{"formula": "SrInAlTe4", "case": "(100) film, about 12 Å thick (on the ordered crystal's own axes), with Se for the outermost Te", "xc": "HISS", "calculated band gap [eV]": 2.18}
{"formula": "Ba3Ga2Pd2(010) surface", "sg": "Immm", "case": "9.8 Å slab", "xc": "DFT-HSE06", "calculated band gap [eV]": 0.00}
{"formula": "AgFSrTe", "sg": "P4/nmm", "xc": "HISS", "calculated band gap [eV]": 2.58}
{"formula": "LiCaAs", "sg": "P4/nmm", "case": "(100) surface, 10.5 Å film", "xc": "DFT-r2SCAN", "calculated band gap [eV]": 1.17}
{"formula": "Co3FeScZr3", "sg": "C2/c", "xc": "DFT-PBEsol", "remark": "doubtful: it relaxed to a cell whose proportions differ from the given one's by over 8%", "calculated band gap [eV]": 0.00}
{"formula": "Li2Bi2ZrO4Se2", "sg": "I4/mmm", "xc": "DFT-PBEsol", "calculated band gap [eV]": 1.52}
{"formula": "HfTa2Ge2", "sg": "P4/mbm", "case": "(100) surface, 3.5 Å film", "xc": "DFT-PBEsol", "calculated band gap [eV]": 0.00}
{"formula": "SeTe3Zr2", "sg": "Pm", "case": "freestanding sheet, 2 monolayers", "xc": "r2SCAN+D3(BJ)", "calculated band gap [eV]": 0.00}
{"formula": "Be6NiZn", "sg": "R-3m", "case": "(11-20) surface, 5.5 Å film", "xc": "DFT-r2SCAN", "calculated band gap [eV]": 0.00}
{"formula": "HgMgS2(11-20) surface", "sg": "R-3m", "case": "3.9 Å slab", "xc": "DFT-r2SCAN", "calculated band gap [eV]": 2.89}
{"formula": "B5GaN6", "sg": "P-62m", "xc": "DFT-HSE06", "calculated band gap [eV]": 4.76}
{"formula": "Li2RaSe4Sn(100) surface", "sg": "I-42m", "case": "7.1 Å slab", "xc": "TASK", "calculated band gap [eV]": 3.07}
{"formula": "Ca7Pd2Au2", "sg": "Imm2", "case": "(010) surface, 7.6 Å film", "xc": "DFT-HSE06", "calculated band gap [eV]": 0.00}
{"formula": "C4Nb3W(11-20) surface", "sg": "R-3m", "case": "7.8 Å slab", "xc": "DFT-HSE06", "calculated band gap [eV]": 0.00}
{"formula": "AlAu(101) surface", "sg": "I4/mcm", "case": "10.5 Å slab", "lab value": "bulk AlAu (monoclinic B31, P21/m): band gap 0 eV (metallic, no gap)", "xc": "HSE03+SOC", "calculated band gap [eV]": 0.00}
{"formula": "Y4PtIn3", "sg": "P4/mmm", "case": "(110) surface, 12.5 Å film", "xc": "r2SCAN+SOC", "calculated band gap [eV]": 0.00}
{"formula": "ClH2La", "sg": "R-3m", "case": "freestanding sheet, 2 monolayers", "xc": "HSE06+D3", "calculated band gap [eV]": 3.18}
{"formula": "Au6RhZr2(100) surface", "sg": "C2/m", "case": "12.0 Å slab", "xc": "HSE12s", "calculated band gap [eV]": 0.00}
{"formula": "In2S3Si", "sg": "P-1", "case": "freestanding sheet, 1 layer thick", "xc": "DFT-HSE06", "calculated band gap [eV]": 3.01}
{"formula": "LuNi", "case": "(010)-oriented film, ≈8 Å thick, Lu → Sc substitution at the outermost Lu sites", "xc": "DFT-HSE06", "calculated band gap [eV]": 0.00}
{"formula": "Al8As2BiP5", "sg": "Pm", "xc": "LC-ωPBE", "calculated band gap [eV]": 4.90}
{"formula": "gallium phosphide", "sg": "P42/mnm", "lab value": "GaP (zinc blende, F-43m): band gap 2.26 eV (indirect)", "xc": "MVS", "calculated band gap [eV]": 1.88}
{"formula": "ScInSe2", "sg": "R3m", "xc": "DFT-HSE06", "calculated band gap [eV]": 0.52}
{"formula": "Pt2SiSr(11-20) surface", "sg": "P6222", "case": "4.1 Å slab", "xc": "DFT-HSE06", "calculated band gap [eV]": 0.00}